| compound | symmetry | case | functional | remark | result |
|---|---|---|---|---|---|
| boron phosphide (BP) | F-43m, no. 216 | extrinsic-type stacking fault on the (111) plane | LDA on r2SCAN geometries | not checked against measurements | fault energy per unit area 7.3 mJ/m² |
| cobalt aluminide (CoAl) | Pm-3m, no. 221 | (110) antiphase boundary, with a shift of 1/2[1-11], after sliding sideways from the ideal structure, under 2% compressive biaxial strain in the plane | PBEsol on r2SCAN geometries | the same calculation in r2SCAN missed its lab check | fault energy per unit area 1077 mJ/m² |
| beryllium oxide (BeO) | P63mc, no. 186 | deformation-type intrinsic stacking fault (I2) on (0001), under 2% tensile biaxial strain in the plane | PBEsol on r2SCAN geometries | not checked against measurements | fault energy per unit area 96.0 mJ/m² |
| Rh | Fm-3m | intrinsic stacking fault on (111), under 3% compressive strain along the plane's normal, counting the work against that constant stress | DFT (r2SCAN) | not checked against measurements | fault energy per unit area 239 mJ/m² |
| gold (Au) | Fm-3m, no. 225 | (111) CTB, under 2% tensile biaxial strain in the plane | RPBE on r2SCAN geometries | not checked against measurements | fault energy per unit area 27.4 mJ/m² |
| RhAl | Pm-3m | antiphase boundary on (110), with a shift of 1/2[1-11], after sliding sideways from the ideal structure, under 3% tensile strain along the plane's normal, counting the work against that constant stress | RPBE on r2SCAN geometries | the same calculation in r2SCAN missed its lab check | fault energy per unit area 379 mJ/m² |
| indium arsenide (InAs) | F-43m, no. 216 | (110) antiphase boundary, after sliding sideways from the ideal structure, under 2% tensile biaxial strain in the plane | PBEsol on r2SCAN geometries | not checked against measurements | fault energy per unit area 335 mJ/m² |
| boron nitride (BN) | P63mc, no. 186 | (11-20) prismatic stacking fault, with a shift of 1/2[1-101] | LDA on r2SCAN geometries | not checked against measurements | fault energy per unit area 2434 mJ/m² |
| Ir-Ta compound Ir3Ta | Pm-3m, no. 221 | complex stacking fault (combined antiphase boundary and intrinsic stacking fault) on (111), with a shift of 1/6[11-2] | RPBE on r2SCAN geometries | the same calculation in r2SCAN missed its lab check | fault energy per unit area 778 mJ/m² |
| indium antimonide (InSb) | F-43m, no. 216 | (111) CTB, a rotation twin, under 2% tensile biaxial strain in the plane | DFT (r2SCAN) | not checked against measurements | fault energy per unit area 20.7 mJ/m² |
| zinc selenide (ZnSe) | F-43m, no. 216 | (110) antiphase boundary, after sliding sideways from the ideal structure, under 2% tensile biaxial strain in the plane | PBEsol on r2SCAN geometries | not checked against measurements | fault energy per unit area 1663 mJ/m² |
| nickel monoaluminide (NiAl) | Pm-3m, no. 221 | (112) antiphase boundary, with a shift of 1/2[11-1] | PBEsol on r2SCAN geometries | the same calculation in r2SCAN missed its lab check | fault energy per unit area 799 mJ/m² |
| gallium nitride (GaN) | F-43m, no. 216 | shifted (110) APB | LDA on r2SCAN geometries | not checked against measurements | fault energy per unit area 1360 mJ/m² |
| the intrinsic stacking fault on (111) in a random fcc Cu0.833Ga0.167 alloy | - | without segregation | DFT (r2SCAN) | this method missed its lab check | fault energy -14.2 mJ/m² |
| germanium (Ge) | P63/mmc, no. 194 | (11-20) prismatic stacking fault, with a shift of 1/2[1-101] | DFT (r2SCAN) | not checked against measurements | fault energy per unit area 504 mJ/m² |
| tungsten (W) | Im-3m, no. 229 | (112) CTB, under 3% compressive strain along the plane's normal, counting the work against that constant stress | RPBE on r2SCAN geometries | not checked against measurements | fault energy per unit area 859 mJ/m² |